Calculated properties

We ran LC-ωPBE-D3(BJ)/SMD//B3LYP-D4 on the aqueous reaction H3PO4 + SiH(SiH3)3 → P(O)(OH)2(OSiH(SiH3)2) + SiH4 (undissociated molecules at 1 mol/L in pure water, no explicit solvent) (remark: checked against only a few measurements) and found that its ΔG of reaction (25 °C) is -47.7 kJ mol⁻¹. We ran transition-state theory on optB88-vdW//r²SCAN+rVV10 (no better than guessing on published processes) on the initial uptake of MoCl5 after the inhibitor 1-hexyne (100 Pa; a full layer wherever it stays) on bare W(110) versus amorphous Si3N4 with 4.3 NH2 and 4.3 NH per nm² (precursor at 10 Pa) (remark: r2SCAN+rVV10 missed its lab check on sticking probabilities; first steps on ideal surfaces, not a film's selectivity; one patch of a glass that a learned potential made; the limits are for a further step that takes 1 s or no time; the slab has a lower form; this approach missed its lab check on selectivity; uptake on Si3N4 may be too high; uptake on W(110) is rough) and found that its lower bound on log10(r_uptake on W(110) / r_uptake on Si3N4) at 250 °C is -21.7, its lower bound on log10(r_uptake on W(110) / r_uptake on Si3N4) at 400 °C is -20.8, its lower bound on log10(r_uptake on W(110) / r_uptake on Si3N4) at 550 °C is -19.8, its upper limit of the log10 uptake-rate ratio W(110)/Si3N4 at 250 °C is -15.2, its upper limit of the log10 uptake-rate ratio W(110)/Si3N4 at 400 °C is -13.0 and its upper limit of the log10 uptake-rate ratio W(110)/Si3N4 at 550 °C is -11.2. When the reaction Nb-O + H2O → Nb-OH + H-O of one molecule with one Nb-O bond in amorphous phase of Nb2O5 (at the bond giving the lowest saddle point located) is calculated with r²SCAN on r²SCAN+rVV10 geometries (remark: barely checked against measurements; a learned potential made the glass; probably about 0.2 eV too low, to judge by coupled cluster on molecules; the search is unsure in glasses with a metal; the molecule may have easier ways to react; the attacked bond doesn't fully break), the activation energy relative to the molecule's lowest-energy state next to the bond is 0.72 eV. We ran transition-state theory on rev-vdW-DF2//r²SCAN+rVV10 on the reaction SnCl4(g) + H* → SnCl3* + HCl(g) (exchange with a surface group; the two bonds swap partners) at a surface Si atom at a step's edge on hydrogen-terminated Si(001)-2×1 surface with SB steps in the non-rebonded configuration (lateral cell area of 4.73 nm²) (remark: not checked against measurements) and found that its base-10 logarithm of the per-site rate (s⁻¹, per free site) of barrier crossing from the gas at 1 Torr and 400 °C is -6.5, its base-10 logarithm of the per-site rate (s⁻¹, per free site) of barrier crossing from the gas at 1 Torr and 600 °C is -4.4, its base-10 logarithm of the per-site rate (s⁻¹, per free site) of barrier crossing from the gas at 1 Torr and 800 °C is -3.1, its base-10 logarithm of the per-site rate (s⁻¹, per free site) of barrier crossing from the gas at 1 Torr and 1000 °C is -2.1, its log10(k/s⁻¹) from the adsorbed state at 400 °C is 2.4 and its log10(k/s⁻¹) from the adsorbed state at 600 °C is 4.9.